When orthorhombic Ti6Co4Si3Ge3 (Amm2, orthorhombic) is calculated with BEEF-vdW, the density of states within about 0.4 eV of the Fermi energy is 0.825 states/eV per atom.

When orthorhombic Nb3Co4Ge4 (Immm, orthorhombic) is calculated with r²SCAN, the density of states within about 0.4 eV of the Fermi energy is 0.623 states/eV per atom.

We ran GGA-PBEsol on orthorhombic Ni6GaAl5 (Cmmm, orthorhombic) and found that its density of states within about 0.4 eV of the Fermi energy is 0.446 states/eV per atom, its shear modulus (VRH average) is 77.59 GPa, its VRH Young's modulus is 202.7 GPa, its polycrystalline Poisson's ratio ν (Hill average) is 0.306, its polycrystalline longitudinal sound velocity is 6.508 km s⁻¹ and its vt (polycrystal) is 3.438 km s⁻¹.

When Ti3Rh5Al4 (Pmm2) is calculated with LDA, the density of states within about 0.4 eV of the Fermi energy is 0.607 states/eV per atom.

We ran HSE06 on Pd3Fe7 (C2/m) (spins alternating (010) planes) and found that its density of states within about 0.4 eV of the Fermi energy is 0.426 states/eV per atom and its highest spin magnetic moment among all atomic sites is 3.454 Bohr magnetons.

We ran HSE06 on orthorhombic Mg3Y3Hg3TlIn2 (Imm2, orthorhombic) (+0.75% shear, axes [010] and [001]) and found that its density of states within about 0.4 eV of the Fermi energy is 0.260 states/eV per atom.

We ran HSE06 on Pt5Ga3 (Pbam) (-3% uniaxial strain along [001], other dimensions held) and found that its density of states within about 0.4 eV of the Fermi energy is 0.216 states/eV per atom, its strain energy per atom is 13.28 meV atom⁻¹ and its stress along the uniaxial loading direction (positive for tension) is -9.803 GPa.

When tetragonal Ag12Bi3Sn (P4/mmm, tetragonal) is calculated with GGA-PBEsol, the density of states within about 0.4 eV of the Fermi energy is 0.310 states/eV per atom, the shear modulus (VRH average) is 22.29 GPa, the VRH Young's modulus is 61.99 GPa, the elastic modulus C11 is 123.8 GPa, the elastic modulus C12 is 67.72 GPa and the elastic modulus C13 is 88.91 GPa.

When tetragonal Ti2NbCu12 (I4/m, tetragonal) (external pressure of 5 GPa) is calculated with HSE06, the density of states within about 0.4 eV of the Fermi energy is 0.442 states/eV per atom.

When tetragonal Hf2Ir2Co2InGa (I-4, tetragonal) is calculated with HLE17, the density of states within about 0.4 eV of the Fermi energy is 0.357 states/eV per atom, the spin polarization ratio near the Fermi energy is 37.77 % and the highest spin magnetic moment among all atomic sites is 1.372 Bohr magnetons.

When trigonal PbSi5Ge6 (P3m1, trigonal) (external pressure of 1.5 GPa) is calculated with GGA-PBEsol, the density of states within about 0.4 eV of the Fermi energy is 0.169 states/eV per atom.

We ran r²SCAN on TaNb3Ni8 (P3m1) and found that its density of states within about 0.4 eV of the Fermi energy is 1.276 states/eV per atom.

When triclinic NiAg2Cu2Ir2 (P1, triclinic) (Cm-ordered, unlike-pair fraction 46%) is calculated with r2SCAN+rVV10 (remark: doubtful: the average over energy may be far from the value at the Fermi level itself, and can even change the other way), the density of states within about 0.4 eV of the Fermi energy is 0.785 states/eV per atom.

When orthorhombic AgCu2GaS4 (Pmn21, orthorhombic) (-2% axial strain in the [001] direction) is calculated with TPSS, the density of states within about 0.4 eV of the Fermi energy is 0.682 states/eV per atom.

We ran MS-PBEl on orthorhombic TaIrP (Pnma, orthorhombic) and found that its density of states within about 0.4 eV of the Fermi energy is 0.637 states/eV per atom.

When YMnFeSi2 (F222) (at 6 GPa) is calculated with LDA, the density of states within about 0.4 eV of the Fermi energy is 0.853 states/eV per atom, the spin polarization ratio near the Fermi energy is -28.48 % and the highest spin magnetic moment among all atomic sites is 1.588 Bohr magnetons.

We ran GGA-PBEsol on orthorhombic Au6Ni5 (Immm, orthorhombic) (remark: doubtful: it relaxed to a cell whose proportions differ from the given one's by over 8%) and found that its density of states within about 0.4 eV of the Fermi energy is 1.358 states/eV per atom, its spin polarization ratio near the Fermi energy is -27.01 % and its highest spin magnetic moment among all atomic sites is 0.295 Bohr magnetons.

When orthorhombic Sc2ZrNiCu2Ga3 (Imm2, orthorhombic) is calculated with HISS, the density of states within about 0.4 eV of the Fermi energy is 0.308 states/eV per atom.

We ran GGA-PBEsol on triclinic PdRh3Ni4As2P2 (P1, triclinic) and found that its density of states within about 0.4 eV of the Fermi energy is 0.369 states/eV per atom and its energy relative to the I4mm ordering is -1.623 meV atom⁻¹.

When orthorhombic Cu6MgGe (Cmmm, orthorhombic) (P4/mmm ordering) is calculated with GGA-PBEsol, the density of states within about 0.4 eV of the Fermi energy is 0.301 states/eV per atom.

When trigonal ordered Sb2Se0.5S0.5 (P-3m1, trigonal) is calculated with optPBE-vdW, the density of states within about 0.4 eV of the Fermi energy is 0.533 states/eV per atom.

We ran BEEF-vdW on orthorhombic manganese tetraboride (Immm, orthorhombic) (parallel magnetic moments) and found that its density of states within about 0.4 eV of the Fermi energy is 0.162 states/eV per atom, its spin polarization ratio near the Fermi energy is -11.20 % and its highest spin magnetic moment among all atomic sites is 0.579 Bohr magnetons.

When orthorhombic MoCoGe (Pnma, orthorhombic) is calculated with WC, the density of states within about 0.4 eV of the Fermi energy is 0.904 states/eV per atom.

We ran GGA-PBEsol on orthorhombic Mn5Ni6Si (Immm, orthorhombic) and found that its density of states within about 0.4 eV of the Fermi energy is 0.825 states/eV per atom, its spin polarization ratio near the Fermi energy is -22.06 % and its highest spin magnetic moment among all atomic sites is 3.342 Bohr magnetons.

When orthorhombic TaSe5 (Cmcm, orthorhombic) (+1% equibiaxial strain in (100), other strain components zero) is calculated with HSE06+D3(BJ), the density of states within about 0.4 eV of the Fermi energy is 0.249 states/eV per atom, the strain energy per atom is 1.249 meV atom⁻¹ and the half-trace of the in-plane stress tensor (compression negative) is 0.824 GPa.

We ran GGA-PBEsol on orthorhombic Ti4Ir2Si3Ge (Imma, orthorhombic) and found that its density of states within about 0.4 eV of the Fermi energy is 0.562 states/eV per atom and its energy relative to the Amm2 ordering is 3.409 meV atom⁻¹.

When ZrSnPt3Se10 (P3m1) (-0.8% biaxial strain in the (0001) plane) is calculated with vdW-DF3-opt1, the density of states within about 0.4 eV of the Fermi energy is 0.181 states/eV per atom.

We ran LDA on cubic FeIr3 (Pm-3m, cubic) (-1.6% axial strain in the [001] direction) and found that its density of states within about 0.4 eV of the Fermi energy is 1.114 states/eV per atom and its highest spin magnetic moment among all atomic sites is 2.111 Bohr magnetons.

When monoclinic Li2Sn3SiTe6 (C2/m, monoclinic) is calculated with GGA-PBEsol, the density of states within about 0.4 eV of the Fermi energy is 0.358 states/eV per atom.

When ZrSeTe (P1) is calculated with r2SCAN+D3(BJ), the density of states within about 0.4 eV of the Fermi energy is 0.156 states/eV per atom.

We ran vdW-DF-cx on orthorhombic CaMgW4O10 (Amm2, orthorhombic) and found that its density of states within about 0.4 eV of the Fermi energy is 0.486 states/eV per atom.

We ran r2SCAN+rVV10 on hexagonal TiMo2TaTe8 (P-6m2, hexagonal) and found that its density of states within about 0.4 eV of the Fermi energy is 0.359 states/eV per atom.